DFT results

1. a bilayer of GaSe-type Ga2SSe (S-Ga-Ga-Se from the bottom) on GaS midway between AbbA BccB and AbbA CaaC stacking, sites lettered from the bottom, anions in capitals, strained to a common lattice: optB86b-vdW (remark: not checked against measurements) ΔV (top vacuum − bottom vacuum) 250.1 mV
2. bilayer of GaSe-type Ga2SSe (Se-Ga-Ga-S from the bottom) on PtSe2 in AbC CbbC stacking, sites lettered from the bottom, anions in capitals, strained to a common lattice: rev-vdW-DF2 (remark: not checked against measurements) ΔV (top vacuum − bottom vacuum) -174.0 mV